| Formula | Space group | Theory | Result |
|---|---|---|---|
| TaScCa2O6 | P21/c | r²SCAN | mass density 5.48 g/cm3; energy above the lowest-energy combination of other phases -31 meV per atom; cohesive energy 6.82 eV/atom |
| FeZr6Te2 | P-62m | r²SCAN | magnitude of the spin polarisation P at the Fermi energy 0.0 % |